Simulation summary

TiN (Fm-3m, cubic), (311) surface, 15.3 Å slab, with a stepped cut in a cell of 5.18 × 5.98 Å at 107°, for the N atom 1.08 Å below the outermost atom / r2SCAN (remark: r2SCAN probably overstates the clean faces' magnetism) / Bader charge: -1.80 e / closest N-Ti contact: 2.071 Å
gas-phase reaction W(CO)5(NMe3) → W(CO)5 + NMe3 / a collision-limit estimate on PBE0-D3(BJ) (remark: not checked against measurements) / log10(k∞,max/s⁻¹) at 200 °C: 3.6 / log10(k∞,max/s⁻¹) at 300 °C: 6.4 / log10(k∞,max/s⁻¹) at 400 °C: 8.3
the aqueous reaction H2O2 + Ti(OH)3(OTiF(OH)2) → TiF(OH)2(OOH) + Ti(OH)4, undissociated molecules at 1 mol/L in pure water, no explicit solvent / LC-ωPBE-D3(BJ)/SMD//B3LYP-D4 (remark: checked against only a few measurements) / ΔG of reaction (25 °C): 10.9 kJ mol⁻¹
TiO2 in the rutile structure with Ti partially replaced by Be and Sb (1 and 2, respectively, in 8 formula units), minimum-energy configuration among those examined, no residual stress, sp. gr. P1, rutile parent-cell axes (a ≤ b) / r2SCAN+rVV10 (remark: this method missed its lab check; the rutile cell is partly reconstructed; the cell is polar, so this may be a frozen ferroelectric's response; undoped rutile TiO2 comes out much too soft) / soft-mode frequency along the a axis: 101 cm⁻¹ / soft-mode frequency (E ∥ b): 101 cm⁻¹ / frequency of the soft mode polarized along c: 151 cm⁻¹ / fraction of the a-axis ionic permittivity due to the soft mode: 0.21 / b-axis soft-mode contribution normalized to the b-axis ionic dielectric constant: 0.10 / relative weight of the soft mode in the phonon part of the permittivity (E ∥ c): 0.21
BH3 on the bare p(2×2)-reconstructed Ge(100) surface with buckled dimers, associative (non-dissociative) adsorption at 0.78 nm⁻² / ωB97M-V//r2SCAN+rVV10 (remark: the same calculation in r2SCAN+rVV10 missed its lab check; counts from the monomer, though the vapour can be largely dimers) / E_ads (negative for stable adsorption): -1.36 eV
β-Si3N4(0001) with 6.0 NH2/nm² and 6.0 NH/nm², band of the wag of NH2 bonded to Hf and Si (mixed with the twist of NH2 bonded to Hf and Si; the highest in wavenumber of 3 such; one mode per cell) at the reacting site before the step N-HfCl3* + NH3 → N-HfCl2(NH2)* + HCl (earlier: HfCl4 binds at N-H and loses Cl as HCl), lateral cell size 1.5 nm² / rev-vdW-DF2 (remark: such values missed their lab check in r2SCAN+rVV10) / harmonic vibrational wavenumber ν̃: 925 cm⁻¹
gaseous SnMe3(NC4H8), NC4H8: pyrrolidino / PBE0-D3(BJ) / minimum Sn-C distance from the central atom to a ligand: 2.140 Å / upper end of the range of central Sn to ligand C distances: 2.152 Å / coordination bond length Sn-N, central atom to ligand: 2.043 Å / intrinsic atomic orbital charge on the central Sn: 1.28 e / QTAIM charge on the central Sn: 1.74 e
elementary step CH3CHCHC* → CH2CHCHC* + H* on the Ru/Si-terminated (110) surface of RuSi in the CsCl structure type / optB88-vdW//rev-vdW-DF2 (remark: the same calculation in rev-vdW-DF2 missed its lab check) / activation barrier relative to the adsorbed reactant: 1.01 eV